LiPS3 (C2/m); PBE; mean distance from the Li site to its 4 nearest neighbours 2.591 Å